DFT results

Compound	Space group	Case	Method	Remark	Result
two-atom system of uncharged Ga and Sn in free space	-	lowest electronic state found, head-on collision, by centre-of-mass energy	scalar-relativistic LDA	not checked against measurements	apsis of the collision at 1000 eV 0.637 Å; apsis of the collision at 3000 eV 0.4584 Å
GeSi3	P-4m2, tetragonal	point defect Pt_i, an ordered alloy	DD-RSH-CAM	a lower state may be missing; a further charge may be stable; this method missed its lab check	sole stable charge state 0.00 e
quartz (O2Si)	P3_221, trigonal	point defect Fe_i, net spin 4 μB at charge 0 and 3 μB at charge -1	HISS	-	ΔQ in the one-dimensional configuration coordinate diagram (0/-1) 9.62 amu^½ Å; maximum atomic displacement between charge states 0 and -1 1.20 Å
indium zinc oxide (amorphous, 2 In per 1 Zn)	-	In atom (neighbours O at 2.10, 2.12, 2.12 and 2.18 Å; H at 1.75 Å; nearest metal In at 3.22 Å; 1.75 Å from the defect) at interstitial H (charge -1; as H on metal; nearest metals In at 1.8 Å, In at 1.9 Å, Zn at 2.9 Å, In at 3.0 Å and Zn at 3.4 Å)	DFT-r2SCAN	such values missed their lab check, which had only other elements; a learned potential made the glass; usually not the lowest form at this charge; the sign means little, as η is near 1	C_Q (e²qQ/h) of ¹¹⁵In -273 MHz; quadrupole asymmetry parameter η 0.95
pair of neutral Tc atoms in vacuum	-	lowest electronic state found, spin-unrestricted	scalar-relativistic ωB97M-V	unlike r2SCAN's	net number of unpaired electrons at 0.45 Å 2; net number of unpaired electrons at 1.1 Å 2
gaseous YH(OEt)2	-	name: diethoxohydridoyttrium	B2GP-PLYP-D3(BJ)//ωB97X-D3(BJ)	not checked against measurements	vertical IE 8.66 eV; adiabatic ionisation energy 8.07 eV; VEA 0.28 eV; adiabatic electron affinity 0.55 eV; vertical detachment energy of the anion 0.71 eV
gas-phase reaction GaH2(OiPr) → GaH2(OH) + propene	-	-	PBE0-D3(BJ)	-	magnitude of the imaginary vibrational frequency at the first-order saddle point 1828 cm^-1; r‡(C···H), breaking 1.381 Å; r‡(O···C), breaking 1.914 Å; O-H distance of the forming bond at the TS 1.257 Å
gaseous CrO2(NH2)2	-	name: diamidodioxochromium	binary-encounter-Bethe (BEB) theory on Hartree-Fock orbitals with an ωB97M-V threshold	not checked against measurements; its ionization threshold is unsure; Hartree-Fock's electronic state may differ from DFT's; a structure keeps a stray imaginary mode	electron-impact ionisation rate coefficient for Maxwellian electrons at kT = 2 eV 1.8e-16 m³/s; electron-impact ionisation rate coefficient for Maxwellian electrons at kT = 3 eV 1.4e-15 m³/s; electron-impact ionisation rate coefficient for Maxwellian electrons at kT = 5 eV 1e-14 m³/s; electron-impact ionisation rate coefficient for Maxwellian electrons at kT = 10 eV 5.9e-14 m³/s
the reaction SiI3OC(CH3)(CHC(CH3)(O))* → SiI2OC(CH3)(CHC(CH3)(O))* + I* on Ni/Si-terminated NiSi(111)	-	-	rev-vdW-DF2	this method missed its lab check; a lower, chelated state may have been missed; the barrier may be too low, as DFT didn't follow the whole path	transition-state energy relative to the adsorbed reactant 0.06 eV
unsupported ultrathin film of rutile-phase SnO2 (P42/mnm) consisting of 3 cation planes parallel to (100)	-	bare	r²SCAN+rVV10	not checked against measurements; the k-mesh can miss a band edge	mean IE of the two faces 8.27 eV; depth of the conduction band minimum below the vacuum level, averaged over both faces 6.13 eV; theoretical energy band gap (counting any surface states) 2.14 eV
V_O+H complex in a-InHfO with In:Hf = 5:1	-	charge -1, with H bonded to In at 1.68 Å, In at 2.30 Å, and 2.17 Å from the nearest O	DFT-r2SCAN	a learned potential made the glass; this method's wavenumbers just missed their lab check	highest-frequency H vibrational mode (harmonic) 1989 cm^-1; Bader net charge on hydrogen -0.37 e
amorphous InGaZnO4 (cooled at 270 K/ps)	-	O atom (bonded to 1 Ga and 2 Zn; 2.58 Å from the defect) at interstitial H (charge -1; as H on metal; nearest metals Zn at 1.7 Å, In at 2.0 Å, Zn at 2.1 Å, Ga at 2.7 Å and Ga at 3.4 Å)	DFT-r2SCAN	such values missed their lab check; a learned potential made the glass; usually not the lowest form at this charge	¹⁷O QCC (C_Q) 4.72 MHz; quadrupole asymmetry parameter η 0.80
Ir(111), with a quarter layer of O in fcc hollows (2×2)	-	-	PBEsol on r²SCAN+rVV10 geometries	-	work function 5.73 eV
the gas-phase reaction Mg(acac)2 → Mg(acac) + acac	-	acac: acetylacetonato	ωB97M-V//PBE0-D3(BJ)	not checked against measurements	bond-breaking enthalpy at 298 K 531.4 kJ/mol; Gibbs free energy of reaction at 298 K and 1 bar 468 kJ/mol; Gibbs free energy of reaction at 500 K and 1 bar 422 kJ/mol; Gibbs free energy of reaction at 700 K and 1 bar 377 kJ/mol
amorphous oxide with a metal composition of In:Ga:Zn = 4:2:3	-	In atom (bonded to 6 O; 3.51 Å from the defect) at interstitial H (charge +1; as a hydroxyl; nearest metals Zn at 2.3 Å, Zn at 2.4 Å, Zn at 2.4 Å, In at 2.5 Å and Ga at 3.0 Å)	DFT-r2SCAN	not checked against measurements; a learned potential made the glass; without the cell's charged background, about 0.2 eV higher per unit of positive charge; with the core hole its sign may differ	initial-state In 1s core-level shift (CLS) from the mean In binding energy in the defect-free film -0.31 eV; initial-state ΔBE(In 1s) vs. the same atom without the defect 0.00 eV
zincblende GeSi	F-43m, cubic	(V_Si–B_Ge) defect complex, an ordered alloy, net spin 1 μB at charge 0 and 2 μB at charge -1	DFT-HSE06	the spin is unsure; such values missed their lab check	relaxation energy in charge state 0, from the equilibrium geometry of charge state -1 0.13 eV; mean number of phonons emitted (Huang–Rhys factor) on relaxing in charge state 0 from the charge -1 geometry 13; ħΩ (charge 0, 0/-1 configuration coordinate) 10 meV; relaxation energy in charge state -1, from the equilibrium geometry of charge state 0 0.16 eV; mean number of phonons emitted (Huang–Rhys factor) on relaxing in charge state -1 from the charge 0 geometry 14; ħΩ (charge -1, 0/-1 configuration coordinate) 11 meV
gallium zinc oxide (amorphous, 1 Ga per 5 Zn)	-	O atom (neighbours Ga at 1.84 Å (which has 3 O), Zn at 1.92 Å (4 O), Zn at 1.96 Å (4 O); 2.9 Å from the defect) at an O vacancy (charge +1; the missing O was bonded to 1 Ga and 2 Zn; nearest metals Ga at 1.8 Å, Zn at 1.9 Å, Zn at 2.6 Å, Zn at 2.8 Å and Zn at 2.9 Å)	LAK on r²SCAN geometries	not checked against measurements; a learned potential made the glass; this form is never the stable one in HSE06	¹⁷O a_iso -47.1 MHz; smallest-magnitude principal value of the ¹⁷O hyperfine tensor -35.8 MHz; principal ¹⁷O hyperfine coupling constant of intermediate magnitude -36.1 MHz; ¹⁷O hyperfine tensor eigenvalue of greatest magnitude -69.5 MHz
La-doped layered hexagonal GaN (8.33% of cation sites, layers held flat)	-	clamped to the wurtzite phase's (0001) plane at -2% biaxial strain, one quasi-random Ga44La4N48 cell	r²SCAN+rVV10	not checked against measurements	lattice constant a 3.183 Å; c-axis lattice constant 5.830 Å
amorphous oxide with a metal composition of In:Ga:Zn = 3:1:2	-	In atom (with a share of the trapped electrons; neighbours O at 2.05, 2.10 and 2.15 Å; nearest metal In at 2.81 Å; 3.07 Å from the defect) at interstitial H (charge -1; as a hydroxyl; nearest metals In at 2.6 Å, In at 2.6 Å, Ga at 2.7 Å, Zn at 2.8 Å and In at 3.1 Å)	HSE06 on r²SCAN geometries	such values missed their lab check, which had only other elements; a learned potential made the glass; it may ionize in a larger cell; metals trap two of the electrons, and in HSE06 such forms are almost never as stable as charge +1	C_Q (e²qQ/h) of ¹¹⁵In 243 MHz; quadrupole asymmetry parameter η 0.82
gaseous SeMeCl⁻	-	doublet, anion of: chloro(methyl)selenium	ωB97X-D3(BJ)	-	Se–C separation 1.942 Å; Se–Cl separation 2.827 Å; θ_C-Se-Cl 84 deg
rutile-type TiO2 with 2 substitutional N and 1 vacancy, both on the O sublattice, per 16 formula units	-	lowest arrangement found, stress-free, space group Cm, the ideal rutile cell's axes a ≤ b	DFT (LDA)	the same calculation in PBEsol on the r2SCAN+rVV10 structure missed its lab check	aa component of the electronic dielectric tensor 7.24; b-axis optical permittivity 7.24; clamped-ion dielectric constant in the c direction 8.67
bare TiN(100)	-	bis(ethylcyclopentadienyl)ruthenium adsorbed on a full inhibitor layer of butyltrihydroxysilane (bound by Si(nBu)(OH)3 → SiC4H11O3* + ½ H2; 5.6 per nm²), less one molecule per cell,, 1.78 nm² cell, gas at 10 Pa	transition-state theory on r²SCAN+rVV10	not checked against measurements; with estimated vibrations	log10(equilibrium coverage) of the molecularly adsorbed species at 250 °C, as a fraction of sites and with reactions neglected -8.9
reaction Cu(acac)2* → Cu(acac)* + acac* on Al-terminated θ-CuAl2(001) precovered with 5.5 C2H5 per nm²	-	1.83 nm² cell, acac: acetylacetonate	harmonic transition-state theory on optB88-vdW//rev-vdW-DF2	the same calculation in rev-vdW-DF2 missed its lab check on clean surfaces' barriers; the surface itself rearranges; the layer rearranges into a higher form than its reference, and a lower one may exist; getting through the layer probably has a higher barrier; may be too fast, as any rise to the separated fragments isn't counted	log10 of the reactive sticking probability at 300 °C, assuming no blocking by the layer -0.1
the Zr adatom on Al-terminated D023 Al3Zr(110)	-	ideal cut, lowest-energy termination	PBEsol + transition-state theory with r²SCAN vibrations	the same calculation in r2SCAN missed its lab check on pure metals' adatoms; its lowest form is Zr on Al's site plus Al adatom	log10 of the defect diffusivity along [-110] in cm²/s at 300 °C -11.9; lg(δD) for surface mass transport parallel to [-110], δD in cm³/s, T = 100 °C, stoichiometric crystal -45.8; lg(δD) for surface mass transport parallel to [-110], δD in cm³/s, T = 300 °C, stoichiometric crystal -33.2; lg(δD) for surface mass transport parallel to [-110], δD in cm³/s, T = 400 °C, stoichiometric crystal -29.7
bond scission in a free H2SO4 molecule to form SO2(OH) and OH	-	parent molecule: sulfuric acid	ωB97M-V//ωB97X-D3(BJ)	not checked against measurements	bond dissociation energy D_0 3.87 eV
gaseous TeF⁺	-	triplet, cation of: tellurium monofluoride	r²SCAN-D4//ωB97X-D3(BJ)	the singlet is spin-contaminated, so the true gap is probably about twice this	relative electronic energy of the singlet (triplet = 0) 0.35 eV
amorphous Al2O3 surface bearing 7.2 OH groups per nm²	-	reaction O-H* + Hf(MeCp)2Me2 → O-Hf(MeCp)2Me* + CH4 (Hf(MeCp)2Me2 = dimethylbis(methylcyclopentadienyl)hafnium), 2.22 nm² cell, gas at 10 Pa	transition-state theory on rev-vdW-DF2//r²SCAN+rVV10	this method missed its lab check on sticking probabilities; includes a surface proton's move; one patch of a glass that a learned potential made; the slab has a lower form	Arrhenius activation energy at 250 °C, relative to the adsorbed state 0.22 eV; log10 k_fwd (k_fwd in s⁻¹, adsorbed reactant) at 250 °C 8.9
ML CuInP2S6 (CuInP2S6 prototype)	-	at -1% biaxial strain, in a form with no polar shift, on the polar form's lattice	r²SCAN+rVV10	not checked against measurements	ΔE relative to the polar state 221.32 meV per 10-atom cell
(Mg, Ta)-codoped w-AlN with Mg on 33.3% and Ta on 16.7% of cation sites	-	stress-free, one quasi-random Al24Mg16Ta8N48 cell	DFT-r2SCAN	not checked against measurements	lattice constant a 3.279 Å; c-axis lattice constant 5.022 Å
gas-phase dissociative ionization e⁻ + CH2Ph → Ph + CH2⁺ + 2 e⁻	-	parent molecule: benzyl radical	CCSD(T)//ωB97X-D3(BJ)	not checked against measurements	thermochemical threshold at 0 K 15.57 eV
two-atom system of uncharged S and Mo in free space	-	lowest electronic state found, head-on collision, by centre-of-mass energy	scalar-relativistic MP2	not checked against measurements	apsis of the collision at 3 eV 1.593 Å; apsis of the collision at 10 eV 1.463 Å; apsis of the collision at 30 eV 1.275 Å; apsis of the collision at 100 eV 1.018 Å; apsis of the collision at 300 eV 0.785 Å; apsis of the collision at 1000 eV 0.538 Å
AlHI2 adsorbed on Cu(111)	-	-	detailed balance with unit sticking on rev-vdW-DF2	this method missed its lab check on binding energies	log10 k_des (s⁻¹) at 200 °C -6.2; log10 k_des (s⁻¹) at 300 °C -2.3; log10 k_des (s⁻¹) at 400 °C 0.4